Crystal, Space group, Case, Method, Electron affinity χ [eV]
(11-1) C6H8CdN10O4 surface, C2/c, "H (out of NH) termination above H (out of CH), N (out of ON), Cd, O (out of ON), C (out of CH), CO, N (out of NH) and NH2, from the bulk band edges", r2SCAN+rVV10, 2.01